Calculated properties

Formula	Symmetry	Functional	ΔEf [eV/atom]
tetragonal La2GeS	No. 141	r2SCAN+rVV10	-1.76